Relaxed structures from a DFT study of CC(C)O adsorbed on Ir(100)

They can include metastable forms and reference structures, such as a clean host or a free molecule. Learned potentials proposed many of the starting structures, and made any amorphous part.

A slab (C3Ir80O), relaxed in rev-vdW-DF2 with the first 48 atoms held:
84
Lattice="10.9144 0 0 0 10.9144 0 0 0 25" pbc="T T F"
Ir 0 0 6
Ir 2.729 0 6
Ir 5.457 0 6
Ir 8.186 0 6
Ir 0 2.729 6
Ir 2.729 2.729 6
Ir 5.457 2.729 6
Ir 8.186 2.729 6
Ir 0 5.457 6
Ir 2.729 5.457 6
Ir 5.457 5.457 6
Ir 8.186 5.457 6
Ir 0 8.186 6
Ir 2.729 8.186 6
Ir 5.457 8.186 6
Ir 8.186 8.186 6
Ir 1.364 1.364 7.929
Ir 4.093 1.364 7.929
Ir 6.822 1.364 7.929
Ir 9.55 1.364 7.929
Ir 1.364 4.093 7.929
Ir 4.093 4.093 7.929
Ir 6.822 4.093 7.929
Ir 9.55 4.093 7.929
Ir 1.364 6.822 7.929
Ir 4.093 6.822 7.929
Ir 6.822 6.822 7.929
Ir 9.55 6.822 7.929
Ir 1.364 9.55 7.929
Ir 4.093 9.55 7.929
Ir 6.822 9.55 7.929
Ir 9.55 9.55 7.929
Ir 0 0 9.859
Ir 2.729 0 9.859
Ir 5.457 0 9.859
Ir 8.186 0 9.859
Ir 0 2.729 9.859
Ir 2.729 2.729 9.859
Ir 5.457 2.729 9.859
Ir 8.186 2.729 9.859
Ir 0 5.457 9.859
Ir 2.729 5.457 9.859
Ir 5.457 5.457 9.859
Ir 8.186 5.457 9.859
Ir 0 8.186 9.859
Ir 2.729 8.186 9.859
Ir 5.457 8.186 9.859
Ir 8.186 8.186 9.859
Ir 1.364 1.373 11.819
Ir 4.087 1.365 11.802
Ir 6.822 1.356 11.82
Ir 9.556 1.365 11.801
Ir 1.364 4.093 11.833
Ir 4.098 4.093 11.833
Ir 6.822 4.093 11.839
Ir 9.545 4.093 11.833
Ir 1.364 6.813 11.819
Ir 4.087 6.82 11.802
Ir 6.822 6.83 11.82
Ir 9.556 6.82 11.801
Ir 1.364 9.55 11.809
Ir 4.086 9.55 11.8
Ir 6.822 9.55 11.809
Ir 9.557 9.55 11.8
Ir 2.736 2.721 13.64
Ir 10.907 2.721 13.64
Ir 2.737 5.465 13.64
Ir 10.907 5.465 13.64
Ir -0.001 8.191 13.631
Ir 2.729 8.191 13.632
Ir 5.448 8.206 13.629
Ir 8.195 8.206 13.628
Ir -0.001 10.909 13.631
Ir 2.729 10.909 13.632
Ir 5.448 10.894 13.628
Ir 8.195 10.894 13.628
Ir 5.408 2.691 13.766
Ir 8.235 2.691 13.766
Ir 5.408 5.494 13.767
Ir 8.235 5.495 13.766
C 6.822 2.976 15.059
C 6.822 5.211 15.059
C 6.826 4.093 16.065
O 6.833 4.093 17.267

A slab (C3Ir80O), relaxed in rev-vdW-DF2 with the first 48 atoms held:
84
Lattice="10.9144 0 0 0 10.9144 0 0 0 25" pbc="T T F"
Ir 0 0 6
Ir 2.729 0 6
Ir 5.457 0 6
Ir 8.186 0 6
Ir 0 2.729 6
Ir 2.729 2.729 6
Ir 5.457 2.729 6
Ir 8.186 2.729 6
Ir 0 5.457 6
Ir 2.729 5.457 6
Ir 5.457 5.457 6
Ir 8.186 5.457 6
Ir 0 8.186 6
Ir 2.729 8.186 6
Ir 5.457 8.186 6
Ir 8.186 8.186 6
Ir 1.364 1.364 7.929
Ir 4.093 1.364 7.929
Ir 6.822 1.364 7.929
Ir 9.55 1.364 7.929
Ir 1.364 4.093 7.929
Ir 4.093 4.093 7.929
Ir 6.822 4.093 7.929
Ir 9.55 4.093 7.929
Ir 1.364 6.822 7.929
Ir 4.093 6.822 7.929
Ir 6.822 6.822 7.929
Ir 9.55 6.822 7.929
Ir 1.364 9.55 7.929
Ir 4.093 9.55 7.929
Ir 6.822 9.55 7.929
Ir 9.55 9.55 7.929
Ir 0 0 9.859
Ir 2.729 0 9.859
Ir 5.457 0 9.859
Ir 8.186 0 9.859
Ir 0 2.729 9.859
Ir 2.729 2.729 9.859
Ir 5.457 2.729 9.859
Ir 8.186 2.729 9.859
Ir 0 5.457 9.859
Ir 2.729 5.457 9.859
Ir 5.457 5.457 9.859
Ir 8.186 5.457 9.859
Ir 0 8.186 9.859
Ir 2.729 8.186 9.859
Ir 5.457 8.186 9.859
Ir 8.186 8.186 9.859
Ir 1.362 1.364 11.841
Ir 4.095 1.364 11.841
Ir 6.809 1.364 11.755
Ir 9.563 1.364 11.755
Ir 1.363 4.079 11.841
Ir 4.095 4.079 11.841
Ir 6.808 4.106 11.794
Ir 9.563 4.106 11.794
Ir 1.364 6.822 11.817
Ir 4.093 6.822 11.817
Ir 6.822 6.822 11.819
Ir 9.55 6.822 11.819
Ir 6.808 9.537 11.794
Ir 9.563 9.537 11.794
Ir 1.363 9.563 11.841
Ir 4.095 9.564 11.841
Ir 8.186 5.446 13.62
Ir 2.729 5.462 13.644
Ir 5.459 5.463 13.641
Ir 10.913 5.462 13.641
Ir 2.729 8.181 13.644
Ir 5.459 8.181 13.641
Ir 8.186 8.197 13.62
Ir 10.913 8.181 13.641
Ir 2.729 -0.001 13.655
Ir 5.498 0.015 13.705
Ir 10.874 0.015 13.704
Ir 2.729 2.729 13.654
Ir 5.498 2.714 13.704
Ir 10.873 2.713 13.704
Ir 8.186 2.772 13.689
Ir 8.186 10.87 13.689
C 6.988 1.364 14.72
C 9.383 1.365 14.72
C 8.185 1.365 15.762
O 8.184 1.365 16.964
